Computed values

Formula  Case  Theory  Remark  Zr-91 spin-dipolar hyperfine constant A_dip (A∥ = A_iso + 2A_dip) [MHz]
baddeleyite (zirconia)  interstitial nitrogen atom (N_i), charge +2, spin 1/2, about C1 symmetry, nucleus: Zr with 7 O at 2.02 to 2.26 Å and 1 N at 2.61 Å, 2.61 Å from the atom with the most spin  HSE06  the isotropic part lacks core polarization  -0.97